First-principles data

* In₄Ga₂AlP₇ (R3m, rhombohedral), point defect v_P⁰ (site 3 of 7), 42-atom supercell, referenced to the pure elements: DFT (r2SCAN) (remark: doubtful) defect formation energy 2.73 eV
* Mo2S2SeTe (Cm), sheet, 1 layer: rMGGAC (remark: doubtful) electron affinity 4.40 eV
* Hf₂NiSi₂ (P4/mbm, tetragonal): MS-B86bl energy of formation -0.75 eV per atom
* Sr₂CuNiGeSi (Pmm2, orthorhombic): DFT (r2SCAN) volume 24.1 Å³ per atom